Computed values

Sc4IrBi2 (C2/c), Cu substituting for Ir, 1 in 4 by PBEsol → density of states within about 0.4 eV of the Fermi energy 0.728 states/eV per atom
ordered Cd0.6Hg0.4S0.8Te0.2 (No. 44), (100) slab, 8.5 Å film by PET-OMat-S (machine-learned potential) → surface energy 0.22 J m-2
ordered Mg0.25Hg0.75S (No. 215), Au_Mg, 1 in 4 by HSE06 → substitution energy 4.41 eV
Zr2CoNiSb2 (No. 122), (110) slab, 8.5 Å film by r²SCAN → surface energy 1.40 J m-2
Nb4VC2N3 (No. 156), Fe_V, 1 in 4 by r²SCAN+rVV10 → substitution energy 2.37 eV
Sn5S6 (No. 12), (010) slab, 5.6 Å film by MACE-MPA-0 (machine-learned potential) → surface energy 0.53 J m-2
Pt3AuSb8 (No. 148) by HSE06 (remark: doubtful: it includes the strain energy of another functional's geometry) → formation energy -0.47 eV atom⁻¹
Ge4HfSnO8 (No. 10), neutral V_Ge (site 2 of 2), 42-atom cell by HSE06 (remark: doubtful: the result may have an error that comes from the set-up or the analysis) → highest spin moment of any atom 0.147 μB
Sc3CuAl2 (No. 123), (101) slab, 15.3 Å film by HSE06 → WF 3.70 eV
Sc5Zn4Al (No. 123), (101) slab, 13.0 Å film by vdW-DF3-opt2 → WF 3.82 eV
NiWO4 (No. 13), Ti_W, 1 in 4 by BEEF-vdW (remark: not the ground state) → total spin moment ms of the cell 6.022 μB, highest spin moment of any atom 1.386 μB
Ti2Cu3Al (No. 194), Sn_Al, 1 in 6 by WC → density of states within about 0.4 eV of the Fermi energy 0.828 states/eV per atom, spin polarization near the Fermi level 20.42 %, total spin moment ms of the cell 16.69 μB, highest spin moment of any atom 1.189 μB